Simulation summary

H$_{2}$O$_{4}$SiSr (space group P2$_{1}$2$_{1}$2$_{1}$, orthorhombic)
functional: r2SCAN
formation energy from the elements: -2.4 eV per atom

Ba$_{2}$GaS$_{5}$Sm (space group Ima2, orthorhombic)
functional: r2SCAN
formation energy from the elements: -2.0 eV per atom

CsTi21AlSn6Bi4 (space group Amm2)
functional: r²SCAN+rVV10
formation energy from the elements: -0.3 eV per atom

CoTe$_{3}$ (space group Im$\bar{3}$, cubic)
functional: r²SCAN+rVV10
formation energy from the elements: 0.0 eV per atom

Sc$_{5}$Se$_{2}$Te$_{6}$ (space group C2/m, monoclinic)
functional: r²SCAN+rVV10
formation energy from the elements: -1.4 eV per atom

SSc$_{2}$Si (space group Cmcm, orthorhombic)
functional: r2SCAN
formation energy from the elements: -1.5 eV per atom

PbBi2O4 (space group P-4)
functional: optB86b-vdW
formation energy from the elements: -1.2 eV per atom

Ga$_{6}$Re$_{5}$Si$_{6}$W (space group Cmm2, orthorhombic)
functional: r2SCAN
formation energy from the elements: -0.3 eV per atom

BiS$_{2}$SbSe (space group Pnma, orthorhombic)
functional: HSE06+D3
formation energy from the elements: -0.4 eV per atom

C$_{3}$Ti$_{2}$W$_{2}$ (space group Cmmm, orthorhombic)
functional: PBEsol
formation energy from the elements: -0.6 eV per atom

Ag16MgCd7Si8Te8Se24 (space group Cm), no spin
functional: r²SCAN+rVV10
formation energy from the elements: -0.4 eV per atom

CoGa$_{2}$Rh (space group Fm$\bar{3}$m, cubic)
functional: r2SCAN
formation energy from the elements: -0.4 eV per atom

HfNb4O8 (space group Cmce)
functional: r2SCAN
formation energy from the elements: -2.8 eV per atom

Ga$_{3}$Ge$_{2}$Ni$_{3}$ (space group R$\bar{3}$m, rhombohedral)
functional: r2SCAN
formation energy from the elements: -0.3 eV per atom

Bi$_{4}$F$_{2}$O$_{5}$ (space group P2$_{1}$, monoclinic)
functional: r2SCAN
formation energy from the elements: -1.6 eV per atom

trigonal barium disilicide
functional: r2SCAN
formation energy from the elements: -0.4 eV per atom
measured: BaSi2 (Pnma): formation enthalpy = -36.6 kcal/mol (298 K)